formula	symmetry	method	result
ordered MgSe₀.₅S₀.₅	R3̄m	r2SCAN meta-GGA	Se 4p PDOS per atom integrated over occupied states 5.4; occupied Se 4p band center relative to the valence band maximum -2.11 eV; S 3p PDOS per atom integrated over occupied states 5.5; occupied S 3p band center relative to the valence band maximum -2.63 eV
La₄RhGe₃	Pmm2	r2SCAN meta-GGA	Ge 4s PDOS per atom integrated over occupied states 1.4; centroid of the occupied Ge 4s PDOS (EF = 0) -8.36 eV; Ge 4p PDOS per atom integrated over occupied states 2.8; centroid of the occupied Ge 4p PDOS (EF = 0) -2.35 eV
Ba₂Pt₆CuSi	R3̄m	r2SCAN meta-GGA	Ba 5p PDOS per atom integrated over occupied states 6.0; centroid of the occupied Ba 5p PDOS (EF = 0) -13.22 eV; Pt 5d PDOS per atom integrated over occupied states 9.2; centroid of the occupied Pt 5d PDOS (EF = 0) -2.91 eV; Cu 3d PDOS per atom integrated over occupied states 9.7; centroid of the occupied Cu 3d PDOS (EF = 0) -2.99 eV
Ca3CuSi3	C2/m	r2SCAN meta-GGA	Cu 3d PDOS per atom integrated over occupied states 9.8; centroid of the occupied Cu 3d PDOS (EF = 0) -3.11 eV; Si 3p PDOS per atom integrated over occupied states 3.7; centroid of the occupied Si 3p PDOS (EF = 0) -2.34 eV
ordered NbSeI₀.₅Cl₀.₅	Imm2	r2SCAN+rVV10	Cl 3p PDOS per atom integrated over occupied states 5.4; occupied Cl 3p band center relative to the valence band maximum -4.79 eV
C₂H₇O₈P₂Yb	P1̄	r2SCAN+rVV10	C 2p PDOS per atom integrated over occupied states 3.1; occupied C 2p band center relative to the valence band maximum -4.29 eV; P 3p PDOS per atom integrated over occupied states 1.3; occupied P 3p band center relative to the valence band maximum -5.55 eV; O 2p PDOS per atom integrated over occupied states 5.0; occupied O 2p band center relative to the valence band maximum -3.43 eV
Sr₃In₆Sn₅	Pmmn	r2SCAN meta-GGA	Sn 5p PDOS per atom integrated over occupied states 2.9; centroid of the occupied Sn 5p PDOS (EF = 0) -2.87 eV
CoRhIr	P3m1	r2SCAN meta-GGA	Co 3d PDOS per atom integrated over occupied states 7.6; centroid of the occupied Co 3d PDOS (EF = 0) -2.84 eV; Rh 4d PDOS per atom integrated over occupied states 8.2; centroid of the occupied Rh 4d PDOS (EF = 0) -3.09 eV; Ir 5d PDOS per atom integrated over occupied states 7.9; centroid of the occupied Ir 5d PDOS (EF = 0) -3.72 eV
LaCuZnAs2	P3m1	r2SCAN meta-GGA	La 5d PDOS per atom integrated over occupied states 2.1; La 4f PDOS per atom integrated over occupied states 0.2; occupied La 4f band center relative to the valence band maximum -1.91 eV; Cu 3d PDOS per atom integrated over occupied states 9.8; occupied Cu 3d band center relative to the valence band maximum -2.76 eV; Zn 3d PDOS per atom integrated over occupied states 10
Ca₃Zn₂Ga₄	C2/m	r2SCAN meta-GGA	Zn 3d PDOS per atom integrated over occupied states 10; centroid of the occupied Zn 3d PDOS (EF = 0) -7.35 eV; Ga 4s PDOS per atom integrated over occupied states 1.4; centroid of the occupied Ga 4s PDOS (EF = 0) -6.32 eV; Ga 4p PDOS per atom integrated over occupied states 3.0; centroid of the occupied Ga 4p PDOS (EF = 0) -2.13 eV
Ruddlesden-Popper BaGd₂Mn₂O₇	P4₂/mnm	r2SCAN+U	Ba 5p PDOS per atom integrated over occupied states 5.9; centroid of the occupied Ba 5p PDOS (EF = 0) -12.11 eV; Gd 5d PDOS per atom integrated over occupied states 1.2; centroid of the occupied Gd 5d PDOS (EF = 0) -4.30 eV; Gd 4f PDOS per atom integrated over occupied states 7.1; centroid of the occupied Gd 4f PDOS (EF = 0) -4.32 eV
Gd₄OsBr₄	C2/c	r2SCAN+rVV10	Gd 5d PDOS per atom integrated over occupied states 2.0; occupied Gd 5d band center relative to the valence band maximum -2.75 eV; Gd 4f PDOS per atom integrated over occupied states 7.1; occupied Gd 4f band center relative to the valence band maximum -5.96 eV; Os 5d PDOS per atom integrated over occupied states 6.9; occupied Os 5d band center relative to the valence band maximum -2.52 eV